First-principles data

## HfCl4 adsorbed on fluorinated anatase TiO2(101), with 5.2 terminal F and 5.2 bridging F per nm², coverage 0.86 per nm², intact
r2SCAN+rVV10 results
shortest bond from adsorbate Hf to surface F: 2.37 Å
largest change in Hf-Cl bond length on adsorption: 0.030 Å

## HfCl₄ adsorbed on amorphous SiO₂ with 4.1 F per nm², molecularly adsorbed at 0.69 per nm²
r2SCAN+rVV10 results
remark: one small patch, and a learned potential made the glass; the surface is metastable, as it has a lower form
shortest bond from adsorbate Hf to surface F: 2.71 Å
largest change in Hf-Cl bond length on adsorption: 0.021 Å